Computed values

Ga substituting for Sn next to a S vacancy in free-standing monolayer 1T-SnS2 | DFT-HSE06 (remark: such values missed their lab check) | transition level ε(+1/0) measured from the VBM 1.85 eV | transition level ε(+1/0) measured down from the CBM 0.68 eV | charge-state transition energy E(+1/0) on the absolute vacuum scale -5.60 eV | transition level ε(0/-1) measured from the VBM 2.12 eV | transition level ε(0/-1) measured down from the CBM 0.40 eV | charge-state transition energy E(0/-1) on the absolute vacuum scale -5.32 eV
TMS-functionalized amorphous SiO2 with 2.1 O-TMS groups/nm² and 2.1 OH groups/nm², etch step (*O)3Si(OH) + HF(g) + H2O(g) → (*O)2SiF(OH) + *OH + H2O(g) (HF breaking the Si-O back bond, with H2O as the proton's relay), initial coordination shell of the reacting Si: 4 O at 1.60, 1.61, 1.62 and 1.65 Å, scissile bond 1.61 Å, supercell area 1.45 nm² | rev-vdW-DF2//r2SCAN+rVV10 (remark: r2SCAN+rVV10 missed its lab check on barriers; a higher saddle may lie on the way; a lower path may exist; one patch of a glass that a learned potential made; one site of one small amorphous model; the product is barely a minimum) | E_a,rev (from adsorbed products) 0.02 eV
SiMe3(NHSiMe3) adsorbed on fluorinated bixbyite In2O3(111), with 3.4 bridging F per nm², coverage 0.56 per nm², intact | RPBE-D3//r2SCAN+rVV10 (remark: not checked against measurements) | energy of adsorption, negative when adsorption is favorable -0.78 eV
ZrO2:La (Pca2₁, 6.25% cation-site substitution, 1.56% of O sites vacant for charge balance), (001) epitaxial film, biaxial strain of +1%, alloy modelled by one Zr30La2O63 SQS, spatially uniform switching by oxygen transit through the metal planes, via Pbcm | DFT (LDA) (remark: not checked against measurements) | ferroelectric switching barrier 126.1 meV per formula unit | energy of the polarization-reversed state with respect to the starting state, for a fixed dopant arrangement 4.5 meV per formula unit | half of the polarisation reversal 2P_s along the c-axis 66.2 μC cm⁻²
reaction intermediate for Si–O bond cleavage by NH2O⁻ in the SiO2 cluster model Si(OSiH3)3-OH in aqueous solution, 3 further explicit waters, etchant at 1 mol/L, associative path; at this point: adduct | B3LYP-D4/C-PCM | distance between the central Si and the leaving O 1.684 Å
Si0.5Ge0.5(100)-(2×1), with one H on each dimer atom, Al atom (in C6H18AlN3; bonded to 3 N, and to Ge of the surface) of reacted Al(NMe2)3 (inserted into a surface Ge-Si bond), coverage 0.82 per nm² | HSE06 ΔSCF on r2SCAN+rVV10 geometries (remark: its lab check passed, but had no case like this; one random arrangement of the alloy; its calibration, in a metal, may not carry over; other products may be lower) | E_B(Al 2p3/2) (adsorbate-free surface E_vac = 0, calibrated to one experimental line) 77.59 eV
monoclinic hafnia, pair made of tungsten at the hafnium position and a hydrogen interstitial defect, charge 0, C1 symmetry, local vibrational mode: the 2nd highest of 3, a bend or wag of H across its bond to W | DFT-r2SCAN | ω_harm 1259 cm-1 | harmonic wavenumber with deuterium substituted for the hydrogen atom of the defect 914 cm-1
a single Ir adatom on diamond(111), with one H on each top C atom | transition-state theory on HSE06//r2SCAN+rVV10 (remark: the same calculation in r2SCAN+rVV10 missed its lab check on barriers; it has partly or wholly broken a bond of the surface; the prefactor is assumed, and may be tenfold off) | jump rate per path along the easiest diffusion direction at 25 °C 5.8e-14 s⁻¹ | jump rate per path along the easiest diffusion direction at 100 °C 1.2e-08 s⁻¹ | jump rate per path along the easiest diffusion direction at 250 °C 0.016 s⁻¹ | jump rate per path along the easiest diffusion direction at 400 °C 41 s⁻¹
reaction Ir(MeCp)(cod)* + O* → Ir(cyclo[C(CH2)CHCHCHCH])(cod)* + OH* on Ir(211) precovered with 7.7 O per nm², 1.82 nm² cell, cod: 1,5-cyclooctadiene | harmonic transition-state theory on rev-vdW-DF2 (remark: this method missed its lab check on clean surfaces' barriers; an adsorbed state may be short-lived; may be too fast, as any rise to the separated fragments isn't counted) | 200 °C forward rate constant per site at unit coverages, log10(k/s⁻¹) 1.5 | 300 °C forward rate constant per site at unit coverages, log10(k/s⁻¹) 3.5 | 400 °C forward rate constant per site at unit coverages, log10(k/s⁻¹) 4.9
monoclinic P21/c Hf0.5Zr0.5O2 (001) film sandwiched between short-circuited Rh(110) electrodes, 8 cation planes thick, ordered alloy, clamped to the polar phase's lattice, twofold axis a along the polar phase's long axis, fcc Rh strained to fit the film, abrupt single-domain model, at the narrower of its two interfaces | r2SCAN+rVV10 (remark: not checked against measurements) | interlayer spacing between the last cation layer of the film and the first electrode layer 2.60 Å | buckling of the first electrode layer 0.22 Å | areal charge density σ of the nearer electrode half from Bader analysis 0.03 e/nm² | ⟨q_Bader⟩ of the film's outermost O atoms -1.20 e | maximum protrusion of film oxygen beyond the film's outermost cations 1.16 Å
indium gallium zinc oxide (ZnInGaO4) (R3m), silver at the zinc position, modeled as ordered, q = +1 defects at 1E20/cm³, no phonon scattering by electrons or holes | r2SCAN + T-matrix and Boltzmann transport (remark: this method missed its lab check on dopants that give free carriers; the real, disordered material conducts heat much less well) | average defect scattering rate of 0.5 THz phonons from mass contrast alone 0.0023 ns⁻¹ | average defect scattering rate of 1 THz phonons from mass contrast alone 0.044 ns⁻¹ | average defect scattering rate of 1.5 THz phonons from mass contrast alone 0.31 ns⁻¹ | average defect scattering rate of 2 THz phonons from mass contrast alone 1.6 ns⁻¹ | average defect scattering rate of 3 THz phonons from mass contrast alone 19 ns⁻¹ | average defect scattering rate of 4 THz phonons from mass contrast alone 30 ns⁻¹
the Si adatom on Si-terminated C11b MoSi2(101), ideal cut, lowest-energy termination | DFT-PBEsol (remark: the same calculation in r2SCAN missed its lab check on pure metals' adatoms; this ideal face wouldn't be stable in equilibrium) | migration energy barrier in the [010] direction 0.42 eV | migration energy barrier transverse to [010] 0.62 eV
amorphous Ga2O3, Ga atom (bonded to 5 O; 3.75 Å from the defect) at interstitial H (charge -1; as a hydroxyl; nearest metals Ga at 2.4 Å, Ga at 2.6 Å, Ga at 2.8 Å, Ga at 2.8 Å and Ga at 2.9 Å) | LAK on r2SCAN geometries (remark: such values missed their lab check; a learned potential made the glass; metals trap two of the electrons) | C_Q(⁷¹Ga) 17.1 MHz
InAl3P4 (P-43m), manganese interstitial defect, atomically ordered alloy | r2SCAN with HSE06 band edges (remark: a lower state may be missing) | zero-phonon line (ZPL) for hole capture at q = +1 1.53 eV | lattice reorganization energy λ (h⁺ capture, initial q = +1) 0.24 eV | full width at half maximum of the emission band at 300 K for hole capture at charge +1 0.28 eV
amorphous mixed oxide of indium, gallium and zinc in the atomic proportions 2:1:1, In atom (bonded to 5 O; to 6 O without the defect; 3.56 Å from the defect) at an O vacancy holding two H (charge 0; as two H on metals; the missing O was bonded to 1 In, 2 Ga and 1 Zn; nearest metals Ga at 1.7 Å, Zn at 1.8 Å, In at 2.2 Å, Ga at 3.1 Å and In at 3.7 Å) | HSE06 on r2SCAN geometries (remark: such values missed their lab check, which had only other elements; a learned potential made the glass; the sign means little, as η is near 1) | C_Q(¹¹⁵In) -183 MHz
nickel monosilicide (NiSi) (Pnma), iridium diffusion via vacancies, Ni sublattice, paired with V_Ni, lattice parameters b < a < c | RPBE on r2SCAN geometries (remark: the same calculation in r2SCAN missed its lab check) | extrinsic diffusion activation energy (fixed vacancy concentration) 2.62 eV